## Fm3̄m RbH(100)/P6₃/mmc CuScO₂(101̄0) heterointerface
r2SCAN+rVV10 with HSE06 band edges results
valence band lineup (film measured from the substrate): 0.01 eV
conduction band lineup (film measured from the substrate): 0.26 eV

## Cmc2₁ Ag₅SbS₄(010)/F4̄3m AlSb(111)B heterointerface
r2SCAN+rVV10 with HSE06 band edges results
valence band lineup (film measured from the substrate): -0.19 eV
conduction band lineup (film measured from the substrate): -0.26 eV